At the harmonic transition-state theory on r²SCAN+rVV10//rev-vdW-DF2 level, the reaction CH3NC* → CH2NC* + H* on Mo(111) (remark: the same calculation in rev-vdW-DF2 missed its lab check on barriers) shows a log10 of the forward rate constant in s⁻¹ (200 °C) of 6.6, a log10 of the forward rate constant in s⁻¹ (300 °C) of 7.6, a log10 of the forward rate constant in s⁻¹ (400 °C) of 8.3 and a log10 of the backward rate constant in s⁻¹ (300 °C, per site at unit coverages) of 5.4.

At the harmonic transition-state theory on optB88-vdW//rev-vdW-DF2 level, the reaction RuCp2* → Ru(Cp)* + (Cp)* on Ru(10-15) (remark: the same calculation in rev-vdW-DF2 missed its lab check on barriers; DFT didn't follow the whole path) shows a log10 of the forward rate constant in s⁻¹ (200 °C) of 10.1, a log10 of the forward rate constant in s⁻¹ (300 °C) of 10.4, a log10 of the forward rate constant in s⁻¹ (400 °C) of 10.7, a log10 of the backward rate constant in s⁻¹ (300 °C, per site at unit coverages) of -3.8 and a log10 of the reaction probability per collision from the gas (300 °C) of 0.0.

According to harmonic transition-state theory on rev-vdW-DF2, the reaction CH2CHCHCH2O* → CH2CHCHCH2* + O* on Rh(211) (remark: this method missed its lab check on barriers) has a log10 of the forward rate constant in s⁻¹ (200 °C) of 5.6, a log10 of the forward rate constant in s⁻¹ (300 °C) of 7.0, a log10 of the forward rate constant in s⁻¹ (400 °C) of 8.0 and a log10 of the backward rate constant in s⁻¹ (300 °C, per site at unit coverages) of -1.1.